According to r²SCAN+rVV10, Al₂Mg₂S₅ in P3̄m1, trigonal has a G of 26.7 GPa, a modulus of elasticity in tension of 67.2 GPa, a Poisson's ratio (μ) of 0.26, a ρ_calc of 2.44 g cm⁻³, a bulk modulus of 42.4 GPa and an elastic anisotropy index Aᵁ of 1.6.
At the r²SCAN level, body-centered cubic Na shows a Fermi-level density of states of 0.45 per eV per atom.
According to r²SCAN, In₂AuAg₂Pd₂ in C2/m, monoclinic has a free-carrier plasma frequency of 6.64 eV, a root-mean-square Fermi velocity of 9.98 ×10⁵ m/s, a ρ0 × λ of 11.5 ×10⁻¹⁶ Ω m², a minimum unscreened plasma frequency of 6.09 eV, a ħω_p (max) of 7.04 eV and a resistivity × MFP along the best axis of 10.2 ×10⁻¹⁶ Ω m².
According to r²SCAN, Hf6As2S in C2/m has a (ρλ)_max (worst transport axis) of 22.3 ×10⁻¹⁶ Ω m².
In experiments on KPO3 (phase not stated), the density is 2.39 g/cm³. At the r²SCAN level, potassium Kurrol's salt (KPO3) in P21/c shows a G of 16.0 GPa, a modulus of elasticity in tension of 40.5 GPa, a Poisson's ratio (μ) of 0.27, a ρ_calc of 2.42 g cm⁻³, a bulk modulus of 28.0 GPa and an elastic anisotropy index Aᵁ of 1.3.
According to r²SCAN, Mg2IrPd in P4/mmm has an imaginary part of the dielectric constant due to interband transitions at 0.5 eV of 32, an imaginary part of the dielectric constant due to interband transitions at 0.75 eV of 31, an imaginary part of the dielectric constant due to interband transitions at 1 eV of 24, an imaginary part of the dielectric constant due to interband transitions at 1.25 eV of 21, an imaginary part of the dielectric constant due to interband transitions at 1.5 eV of 21 and an imaginary part of the dielectric constant due to interband transitions at 2 eV of 19.
At the r²SCAN level, CuRh₂Mg₂Sc₅ in P4/mbm, tetragonal shows an imaginary part of the dielectric constant due to interband transitions at 3 eV of 11 and an imaginary part of the dielectric constant due to interband transitions at 5 eV of 9.9.
According to r²SCAN, RuCrV₂ in Fm3̄m, cubic has a Fermi-level density of states of 0.54 per eV per atom.